Compound; Space group; Case; Functional; Remark; Result
β-Si3N4; P63/m; P_Si–v_N, N site with Si coordination number 3 and average bond distance 1.74 Å, supercell moment 1 μB for charge +1, 0 μB for charge 0; DD-r2SCAN; one charge is never the lowest (negative U); "transition level above valence band (+1/0) 2.14 eV; transition level below conduction band (+1/0) 4.81 eV"
rutile tin(IV) oxide; -; Re dopant on a Sn site, spin-polarized, total moment 1 μB at charge state +2 and 2 μB at charge state +1; r²SCAN; this method missed its lab check; "transition level above valence band (+2/+1) 1.14 eV; transition level below conduction band (+2/+1) 0.64 eV"
cubic diamond (C); -; Al_C–S_C, energetically preferred configuration in each charge state; r²SCAN; -; "transition level above valence band (+1/0) 3.40 eV; pressure coefficient of the transition level's height above the valence band (+1/0) 9 meV/GPa; pressure coefficient of the transition level's depth below the conduction band (+1/0) -4 meV/GPa"
ferroelectric orthorhombic HfO2; -; Y_Hf–v_O, energetically preferred configuration in each charge state; DD-r2SCAN; not checked against measurements; "transition level above valence band (+1/0) 4.24 eV; pressure coefficient of the transition level's height above the valence band (+1/0) -6 meV/GPa; pressure coefficient of the transition level's depth below the conduction band (+1/0) 17 meV/GPa"